DFT results

* CaCuVTe$_{3}$ [P2$_{1}$/m, No. 11]: r²SCAN+rVV10 V rms displacement from equilibrium along a, ⟨u_a²⟩^(1/2), at 298 K 0.103 angstrom, √⟨u_b²⟩ of V at 298 K 0.119 angstrom, u$_{rms}$,∥c(V, 298 K) 0.113 angstrom, Te rms displacement from equilibrium along a, ⟨u_a²⟩^(1/2), at 298 K 0.112 angstrom, √⟨u_b²⟩ of Te at 298 K 0.107 angstrom, u$_{rms}$,∥c(Te, 298 K) 0.107 angstrom
* BaIrIn$_{2}$ [Cmcm, No. 63]: DFT-r2SCAN Ba rms displacement from equilibrium along a, ⟨u_a²⟩^(1/2), at 298 K 0.116 angstrom, √⟨u_b²⟩ of Ba at 298 K 0.102 angstrom, u$_{rms}$,∥c(Ba, 298 K) 0.109 angstrom, Ir rms displacement from equilibrium along a, ⟨u_a²⟩^(1/2), at 298 K 0.093 angstrom, √⟨u_b²⟩ of Ir at 298 K 0.103 angstrom, u$_{rms}$,∥c(Ir, 298 K) 0.091 angstrom
* ThRu$_{2}$Si$_{2}$ [I4/mmm, No. 139]: DFT-r2SCAN u$_{rms}$,∥c(Th, 298 K) 0.074 angstrom, u$_{rms}$,⊥c(Th, 298 K) 0.070 angstrom, u$_{rms}$,∥c(Ru, 298 K) 0.068 angstrom, u$_{rms}$,⊥c(Ru, 298 K) 0.053 angstrom, u$_{rms}$,∥c(Si, 298 K) 0.070 angstrom, u$_{rms}$,⊥c(Si, 298 K) 0.064 angstrom
* gamma TiAl: DFT-r2SCAN u$_{rms}$,∥c(Ti, 298 K) 0.075 angstrom, u$_{rms}$,⊥c(Ti, 298 K) 0.070 angstrom, u$_{rms}$,∥c(Al, 298 K) 0.070 angstrom, u$_{rms}$,⊥c(Al, 298 K) 0.076 angstrom
* Mn2ZrS4 [P4122]: DFT-r2SCAN u$_{rms}$,∥c(Mn, 298 K) 0.112 angstrom, u$_{rms}$,⊥c(Mn, 298 K) 0.111 angstrom, u$_{rms}$,∥c(Zr, 298 K) 0.106 angstrom, u$_{rms}$,⊥c(Zr, 298 K) 0.104 angstrom, u$_{rms}$,∥c(S, 298 K) 0.100 angstrom, u$_{rms}$,⊥c(S, 298 K) 0.100 angstrom
* CaFeOSe [Pnma, No. 62]: DFT-r2SCAN O rms displacement from equilibrium along a, ⟨u_a²⟩^(1/2), at 298 K 0.091 angstrom, √⟨u_b²⟩ of O at 298 K 0.101 angstrom, u$_{rms}$,∥c(O, 298 K) 0.096 angstrom, Se rms displacement from equilibrium along a, ⟨u_a²⟩^(1/2), at 298 K 0.089 angstrom, √⟨u_b²⟩ of Se at 298 K 0.095 angstrom, u$_{rms}$,∥c(Se, 298 K) 0.106 angstrom
* SrGaF$_{5}$ [C2/c, No. 15]: DFT-r2SCAN F rms displacement from equilibrium along a, ⟨u_a²⟩^(1/2), at 298 K 0.165 angstrom, √⟨u_b²⟩ of F at 298 K 0.160 angstrom, u$_{rms}$,∥c(F, 298 K) 0.150 angstrom
* PdAs$_{2}$ [C2/c, No. 15]: DFT-r2SCAN Pd rms displacement from equilibrium along a, ⟨u_a²⟩^(1/2), at 298 K 0.094 angstrom, √⟨u_b²⟩ of Pd at 298 K 0.068 angstrom, u$_{rms}$,∥c(Pd, 298 K) 0.067 angstrom, As rms displacement from equilibrium along a, ⟨u_a²⟩^(1/2), at 298 K 0.090 angstrom, √⟨u_b²⟩ of As at 298 K 0.069 angstrom, u$_{rms}$,∥c(As, 298 K) 0.067 angstrom
* CdAs$_{2}$ [I4$_{1}$22, No. 98]: r²SCAN+rVV10 u$_{rms}$,∥c(Cd, 298 K) 0.107 angstrom, u$_{rms}$,⊥c(Cd, 298 K) 0.147 angstrom, u$_{rms}$,∥c(As, 298 K) 0.098 angstrom, u$_{rms}$,⊥c(As, 298 K) 0.103 angstrom
* Ba$_{3}$Bi$_{2}$(PO$_{4}$)$_{4}$ [C2/c, No. 15]: DFT-r2SCAN Ba rms displacement from equilibrium along a, ⟨u_a²⟩^(1/2), at 298 K 0.099 angstrom, √⟨u_b²⟩ of Ba at 298 K 0.091 angstrom, u$_{rms}$,∥c(Ba, 298 K) 0.100 angstrom, Bi rms displacement from equilibrium along a, ⟨u_a²⟩^(1/2), at 298 K 0.088 angstrom, √⟨u_b²⟩ of Bi at 298 K 0.098 angstrom, u$_{rms}$,∥c(Bi, 298 K) 0.106 angstrom
* Fr$_{2}$TlF$_{3}$ [Cmcm, No. 63]: DFT-r2SCAN Fr rms displacement from equilibrium along a, ⟨u_a²⟩^(1/2), at 298 K 0.151 angstrom, √⟨u_b²⟩ of Fr at 298 K 0.155 angstrom, u$_{rms}$,∥c(Fr, 298 K) 0.160 angstrom, Tl rms displacement from equilibrium along a, ⟨u_a²⟩^(1/2), at 298 K 0.154 angstrom, √⟨u_b²⟩ of Tl at 298 K 0.139 angstrom, u$_{rms}$,∥c(Tl, 298 K) 0.160 angstrom
* LiMnAs [P4/nmm, No. 129]: DFT-r2SCAN u$_{rms}$,∥c(Li, 298 K) 0.126 angstrom, u$_{rms}$,⊥c(Li, 298 K) 0.132 angstrom, u$_{rms}$,∥c(Mn, 298 K) 0.099 angstrom, u$_{rms}$,⊥c(Mn, 298 K) 0.091 angstrom, u$_{rms}$,∥c(As, 298 K) 0.089 angstrom, u$_{rms}$,⊥c(As, 298 K) 0.089 angstrom
* MgBeS$_{2}$ [I-42d, No. 122]: DFT-r2SCAN u$_{rms}$,∥c(Mg, 298 K) 0.109 angstrom, u$_{rms}$,⊥c(Mg, 298 K) 0.096 angstrom, u$_{rms}$,∥c(Be, 298 K) 0.098 angstrom, u$_{rms}$,⊥c(Be, 298 K) 0.096 angstrom, u$_{rms}$,∥c(S, 298 K) 0.092 angstrom, u$_{rms}$,⊥c(S, 298 K) 0.085 angstrom
* MgZnSnSe4 [I-4]: r²SCAN+rVV10 u$_{rms}$,∥c(Se, 298 K) 0.111 angstrom, u$_{rms}$,⊥c(Se, 298 K) 0.117 angstrom
* Li$_{3}$Zn$_{2}$SbO$_{6}$ [C2/m, No. 12]: DFT-r2SCAN Li rms displacement from equilibrium along a, ⟨u_a²⟩^(1/2), at 298 K 0.171 angstrom, √⟨u_b²⟩ of Li at 298 K 0.147 angstrom, u$_{rms}$,∥c(Li, 298 K) 0.141 angstrom, Zn rms displacement from equilibrium along a, ⟨u_a²⟩^(1/2), at 298 K 0.070 angstrom, √⟨u_b²⟩ of Zn at 298 K 0.069 angstrom, u$_{rms}$,∥c(Zn, 298 K) 0.100 angstrom
* La$_{4}$MnOS$_{6}$ [P6$_{3}$mc, No. 186]: DFT-r2SCAN u$_{rms}$,∥c(S, 298 K) 0.110 angstrom, u$_{rms}$,⊥c(S, 298 K) 0.117 angstrom